First-principles data

| Compound | Symmetry | Case | Theory | Remark | Result | experiment |
|---|---|---|---|---|---|---|
| GeBiS | C2/m, monoclinic | cell parameters taken from GeSbS | r2SCAN+rVV10 | - | average nearest-neighbor distance ⟨d$_{NN}$⟩ 2.415 Å; Bi-site bond length averaged over the 2 nearest neighbours 2.775 Å | - |
| TiMoGe | Pnma, orthorhombic | under uniaxial strain of -1% in the [010] direction | GGA-PBEsol | - | V/N 15.4 Å³ per atom | - |
| PtNi$_7$ | P-6m2, hexagonal | (0001) in-plane biaxial strain of -1.2% | GGA-PBEsol | - | V/N 10.9 Å³ per atom | - |
| K2BaSiSe4 | I-42m | - | HSEsol | - | calculated band-gap energy 3.04 eV | - |
| HgVS$_2$ | Pmc2$_1$, orthorhombic | spin polarisation off | HSE06+D3(BJ) | - | calculated band-gap energy 0.00 eV | - |
| YLuH$_2$O$_2$S$_2$ | Pm, monoclinic | - | HSE | - | calculated smallest direct gap 4.313 eV; direction-averaged hole mass m$_h$ (harmonic mean) 0.936 m₀; median energy of optical transitions 8.142 eV | - |
| Sr$_2$PtCd | R3m, rhombohedral | - | GGA-PBEsol | - | lowest ω$_{opt}$(Γ) (< 0 if imaginary) 64.11 cm-1 | - |
| GaAl$_4$Sb$_2$As$_3$ | I-4m2, tetragonal | - | r²SCAN | - | calculated smallest direct gap 1.048 eV | - |
| Ti$_3$VSe$_8$ | P-3m1, trigonal | - | BEEF-vdW | - | electronic density of states near the Fermi level (within about 0.4 eV) 0.478 states/eV per atom; spin polarization near the Fermi level 27.01 %; highest spin magnetic moment among all atomic sites 1.196 μ_B | - |
| SrCd$_3$Ga$_2$ | P6/mmm, hexagonal | - | PET-OMat-S (machine-learned potential) | doubtful: it relaxed to a cell whose proportions differ from the given one's by over 8% | V/N 25.0 Å³ per atom | - |
| ZrGe2O6 | P-31m | - | GGA-PBEsol | - | formation energy per atom -2.35 eV per atom | - |
| NaLiZnS2 | P3m1 | - | TASK | - | direction-averaged hole mass m$_h$ (harmonic mean) 0.964 m₀ | - |
| HfZr$_2$Pt$_2$NiAl$_3$ | Ima2, orthorhombic | - | GGA-PBEsol | - | formation energy per atom -0.92 eV per atom | - |
| Au8InSn2 | C2/m | -2.25% biaxial strain in the (001) plane | GGA-PBEsol | - | calculated band-gap energy 0.00 eV | - |
| LaMoN$_3$ | P2$_1$/m, monoclinic | (001) in-plane biaxial strain of -2% | r²SCAN | - | V/N 16.6 Å³ per atom | - |
| ZrPd | P4/nmm | - | rev-vdW-DF2 | - | electronic density of states near the Fermi level (within about 0.2 eV) 0.844 states/eV per atom; Fermi-surface average of v$_F$ 2.973 10⁵ m/s | - |
| cubic perovskite TlNiF$_3$ | - | - | MACE-MPA-0 (machine-learned potential) | not the ground state | V/N 14.2 Å³ per atom | - |
| spinel Ni$_2$GeO$_4$ | - | - | r²SCAN | - | highest spin magnetic moment among all atomic sites 1.658 μ_B; median energy of optical transitions 7.854 eV | ordered moment = 2.2 μB (spinel, for Ni, neutron diffraction) |
| Na$_2$MgTiS$_4$ | I-42m, tetragonal | - | TASK | - | electron band mass 1.58 m₀ | - |
| Ir$_5$CuAl$_4$ | P4/mmm, tetragonal | - | DFT-LDA | - | electronic density of states near the Fermi level (within about 0.2 eV) 0.274 states/eV per atom | - |
| Ca2Co3PdGe2P2 | C2 | - | r²SCAN | - | total magnetic moment per atom 0.26 Bohr magnetons per atom | - |
| RhSrNaF₆ | No. 149 | under biaxial strain of +2.4% in the (0001) plane | DD-RSH-CAM | - | calculated smallest direct gap 9.373 eV | - |
| Ca$_3$Hf$_2$Te$_7$ | I4/mmm, tetragonal | - | BLYP | doubtful: it includes the strain energy of another functional's geometry | formation energy per atom -0.95 eV per atom | - |
| Ba$_5$Bi$_2$OSe | P4/mmm, tetragonal | - | SG4 | - | elastic modulus C$_{13}$ 19.01 GPa; elastic modulus C$_{33}$ 65.46 GPa; elastic modulus C$_{44}$ 15.68 GPa; Poisson's ratio from the Hill-averaged bulk and shear moduli 0.261; longitudinal wave velocity of the polycrystalline aggregate 3.204 km/s; polycrystalline shear wave velocity 1.822 km/s | - |
| Mn6NiBi2 | P-62m | - | PBEsol+DMFT | - | calculated band-gap energy 0.00 eV | - |
| V$_2$CrFe$_9$ | P4/mmm, tetragonal | - | GGA-PBEsol | doubtful: it relaxed to a cell whose proportions differ from the given one's by over 8% | V/N 10.6 Å³ per atom | - |
| MnCoSe$_2$ | P-4m2, tetragonal | - | r2SCAN+rVV10 | doubtful: it relaxed to a cell whose proportions differ from the given one's by over 8% | electronic density of states near the Fermi level (within about 0.2 eV) 0.670 states/eV per atom; Fermi-surface average of v$_F$ 2.447 10⁵ m/s; spin polarization near the Fermi level -8.02 %; highest spin magnetic moment among all atomic sites 4.234 μ_B | - |
| RbSbSeTe | R3m, rhombohedral | - | HSE | - | electron band mass 0.17 m₀ | - |
| Rb2SiH6 | Fm-3m | - | PET-MAD-S 1.6 (machine-learned potential) | - | Voigt–Reuss–Hill shear modulus 6.54 GPa; modulus of elasticity (Hill average) 17.58 GPa; elastic modulus C$_{11}$ 27.96 GPa; elastic modulus C$_{12}$ 14.09 GPa; elastic modulus C$_{44}$ 6.30 GPa; Poisson's ratio from the Hill-averaged bulk and shear moduli 0.343 | - |
| NaBiSn$_2$O$_6$ | P4/mmm, tetragonal | - | SevenNet-l3i5+D3(BJ) (machine-learned potential) | - | Voigt–Reuss–Hill shear modulus 71.73 GPa; modulus of elasticity (Hill average) 186.1 GPa; elastic modulus C$_{11}$ 267.6 GPa; elastic modulus C$_{12}$ 82.61 GPa; elastic modulus C$_{13}$ 95.52 GPa; elastic modulus C$_{33}$ 296.5 GPa | - |
| Ge$_2$Sn$_2$S$_3$Te | Cm, monoclinic | - | GGA-PBEsol | - | Ge-site bond length averaged over the 6 nearest neighbours 2.836 Å | - |
| MgIr$_2$O$_6$ | Cmmm, orthorhombic | - | N12 | - | V/N 10.5 Å³ per atom | - |